{"formula": "Zr2TiAu", "sg": "P4/mmm", "case": "(110) surface, 8.8 Å film", "xc": "r2SCAN", "mean NN distance [Å]": 2.878, "distance between the top and bottom atomic planes of the slab [Å]": 6.698, "minimum interatomic distance [Å]": 2.788}
{"formula": "PbSnSeTe", "sg": "R-3m", "case": "P_Te (next to 6 Sn), sublattice concentration 1/8", "xc": "r2SCAN", "computed HOMO-LUMO gap [eV]": 0.000}
{"formula": "Hf2MnRh intermetallic", "case": "thin (110)-oriented layer, approximately 9 Å thick", "xc": "r2SCAN", "magnetic moment [Bohr magnetons per atom]": 0.36}
{"formula": "niobium manganese silicide (Nb3Mn8Si)", "sg": "P3m1", "case": "V_Mn× (next to 6 Mn), 36-atom supercell, elemental reference states", "xc": "r2SCAN", "remark": "doubtful", "energy of formation [eV]": 1.00}
{"formula": "Al4PAs3", "sg": "P-4m2", "case": "Cd substituting for Al (next to 4 As), 1 in 16", "xc": "r2SCAN", "lattice constant a [Å]": 3.975, "unit cell dimension c [Å]": 11.41, "mean dopant-site bond length (CN = 4) [Å]": 2.614, "change in average atomic volume [%]": 1.175}
{"formula": "iron nickel phosphide (FeNi5P)", "sg": "P4/mmm", "case": "Co_Fe, sublattice concentration 1/4", "xc": "PBEsol+DMFT", "max. long-lived d moment (PM state) [Bohr magnetons]": 2.750, "largest instantaneous d-shell moment m_inst [Bohr magnetons]": 2.912}
{"formula": "ordered Mg0.75Cd0.25Se0.25Te0.75", "sg": "Amm2", "xc": "r2SCAN", "average volume per atom [A^3/atom]": 32.2}
{"formula": "Cd2HgSTe2", "sg": "I-4m2", "case": "Br_S, sublattice concentration 1/5", "xc": "r2SCAN", "lattice constant a [Å]": 4.565, "unit cell dimension c [Å]": 18.86, "mean dopant-site bond length (CN = 4) [Å]": 2.996, "change in average atomic volume [%]": 3.133}
{"formula": "Sr2ZnAl3 intermetallic", "sg": "Cm", "case": "La_Sr (site 2 of 2), sublattice concentration 1/8", "xc": "N12", "density of electronic states g(E) within roughly 0.4 eV on either side of the Fermi level [states/eV per atom]": 0.443}
{"formula": "VMo3 intermetallic", "sg": "Immm", "case": "(010) face, 4.4-Å-thick slab", "xc": "PBEsol", "γ_surf [J/m²]": 3.09}
{"formula": "Pd5AgZn4 intermetallic", "sg": "P4/mmm", "xc": "r2SCAN", "average volume per atom [A^3/atom]": 14.3}
{"formula": "SrRh2B2", "sg": "Fddd", "case": "(010) surface, 7.0 Å film", "xc": "HSE06", "computed VBM–CBM gap [eV]": 0.00}
{"formula": "lanthanum yttrium sulfide (La3Y5S8)", "sg": "R-3m", "case": "Te_S (next to 2 La and 4 Y), sublattice concentration 1/16", "xc": "vdW-DF3-opt1", "density of electronic states g(E) within roughly 0.4 eV on either side of the Fermi level [states/eV per atom]": 0.480}
{"formula": "lanthanum indium antimonide (La10In3Sb3)", "sg": "P-62m", "case": "V_In×, 32 atoms/cell", "xc": "r2SCAN", "density of electronic states g(E) within roughly 0.4 eV on either side of the Fermi level [states/eV per atom]": 1.054}
{"formula": "LaSc2Rh9", "sg": "C2/m", "xc": "PBEsol", "computed VBM–CBM gap [eV]": 0.00}
{"formula": "Mg2La8In intermetallic", "sg": "C2/m", "xc": "HSE06", "computed VBM–CBM gap [eV]": 0.00}